isotropic Eliashberg theory in PBEsol predicts that ThPd2 [I4/mmm] has an isotropic Eliashberg T$_{c}$ of 0.0 K. r2SCAN+rVV10 predicts that CdAl2Se4 [Fd-3m] has an electron DOS mass of 0.13 m₀, an electron effective mass in the lightest direction of 0.14 m₀, a heaviest principal electron mass of 0.14 m₀, a vertical energy gap from the conduction band edge to the next band up of 0.14 eV, a hole DOS mass of 5.07 m₀ and a lowest hole effective mass in any crystal direction of 0.62 m₀. rev-vdW-DF2 gives Ga$_{2}$PHSe [No. 164] a V/N of 20.9 Å³ per atom. DFT-r2SCAN predicts that Li$_{6}$O$_{2}$(O$_{2}$) [No. 12] (temperature: 300) has a r2SCAN Boltzmann-transport lattice thermal conductivity κ$_{l}$ along the best-conducting direction at 300 K of 8.18 W/(m K), an isotopically pure average lattice thermal conductivity at 300 K (r2SCAN, BTE) of 7.21 W/(m K), a fractional four-phonon contribution to the inverse lifetime of heat-carrying phonons at 300 K from Boltzmann transport theory at the r2SCAN level of 12 % and a r2SCAN BTE mean free path Λ$_{50}$ at 50% thermal conductivity accumulation at 300 K of 11.0 nm. r2SCAN+U predicts that Ni$_{3}$CoO$_{6}$ [No. 146] has a total magnetic moment per atom of 0.30 μ_B/atom. HSE06+D3 predicts that LuYCBr$_{2}$ [No. 156] has a theoretical minimum direct energy gap of 1.70 eV, a calculated density of 6.54 g/cm³ and a ΔE vs. competing phases of 4 meV atom⁻¹. r2SCAN+rVV10 predicts that ThTi$_{2}$O$_{6}$ [No. 12] has a calculated density of 6.12 g/cm³, a ΔE vs. competing phases of 10 meV atom⁻¹ and an E$_{coh}$ per atom of 7.36 eV/atom. When ThTi2O6 (C2/m) is measured, the density is 6.13 g/cm³ (synthetic, calcined hydroxides, X-ray diffraction). r2SCAN linear response, mean field predicts that chalcopyrite AgFeSe$_{2}$ [No. 122] (transition: Néel) has a mean-field Néel temperature T_N from linear-response theory of 1136 K. DFT-HSE06 predicts that HfNF [No. 59] has a theoretical minimum direct energy gap of 3.47 eV. r2SCAN, from the optical spectrum predicts that Na5Li2Hg [P4/nmm] has an intraband plasma frequency of 5.25 eV. DFT-r2SCAN gives Zr2CN [R-3m] a V/N of 12.6 Å³ per atom. vdW-DF3-opt2 gives CaSnS$_{2}$ [No. 166] a theoretical band gap of 1.24 eV. DFT-r2SCAN predicts that Li$_{2}$SnAs$_{2}$ [No. 122] has an enthalpy of formation of -0.50 eV/atom. DFT-HSE06 predicts that K$_{3}$TlF$_{4}$ [No. 139] has a total magnetic moment per atom of 0.00 μ_B/atom. DFT-r2SCAN predicts that Rb2PdH6 [Fm-3m] has a V/N of 17.2 Å³ per atom. DFT-r2SCAN gives ScCuZnP2 [P3m1] an enthalpy of formation of -0.82 eV/atom.